DFT results

According to vdW-DF3-opt1, a 2D sheet of MoSeTe in P6₃mc, hexagonal (2L) (remark: doubtful) has an E_vac − E_VBM of 5.70 eV.